Computed values

At the harmonic transition-state theory on RPBE//rev-vdW-DF2 level, the reaction Al(CH3CH(CH2)CH3)Cl* → Al(CH3CH(CH2)CH3)* + Cl* on Al-terminated D023-ZrAl3(110) shows a 200 °C forward rate constant, log10(k/s⁻¹) of 11.3, a 300 °C forward rate constant, log10(k/s⁻¹) of 11.5, a 400 °C forward rate constant, log10(k/s⁻¹) of 11.7 and a log10 of the reverse rate coefficient in s⁻¹ per surface site at 300 °C, for unit coverages of the reacting species of 11.2.
At the harmonic transition-state theory on r2SCAN+rVV10//rev-vdW-DF2 level, Ir(cyclo[C(CH₂)CHCHCHCH])(cod)* → Ir(cod)* + cyclo[C(CH₂)CHCHCHCH]* on Ir(100) (cod: 1,5-cyclooctadiene) (remark: the same calculation in rev-vdW-DF2 missed its lab check on barriers; an adsorbate's ring lies on the surface, and has nearly left its metal) shows a 200 °C forward rate constant, log10(k/s⁻¹) of 6.7, a 300 °C forward rate constant, log10(k/s⁻¹) of 8.0 and a 400 °C forward rate constant, log10(k/s⁻¹) of 8.9.
At the harmonic transition-state theory on RPBE//rev-vdW-DF2 level, the reaction Al(N(CH3)2)I2* → AlI2* + N(CH3)2* on Al/Cu-terminated η2-CuAl(001) (axes b < c < a) (remark: the saddle has no imaginary mode on a rigid slab) shows a 200 °C forward rate constant, log10(k/s⁻¹) of 5.0, a 300 °C forward rate constant, log10(k/s⁻¹) of 6.5, a 400 °C forward rate constant, log10(k/s⁻¹) of 7.6, a log10 of the reverse rate coefficient in s⁻¹ per surface site at 300 °C, for unit coverages of the reacting species of 9.7 and a log10 of the reactive uptake coefficient per gas-surface collision at T = 300 °C of -0.3.
At the harmonic transition-state theory on rev-vdW-DF2 level, the reaction Si2Cl6* → SiCl2SiCl3* + Cl* on Si-terminated IrSi(011) (axes b < a < c) precovered with 5.1 F per nm² (1.57 nm² cell) (remark: this method missed its lab check on clean surfaces' barriers; the saddle has no imaginary mode on a rigid slab; may be too fast, as any rise to the separated fragments isn't counted) shows a 200 °C forward rate constant, log10(k/s⁻¹) of -3.1, a 300 °C forward rate constant, log10(k/s⁻¹) of -0.6, a 400 °C forward rate constant, log10(k/s⁻¹) of 1.2 and a log10 γ (reaction probability per gas-phase collision with the surface, no blocking by the layer, 300 °C) of -13.7.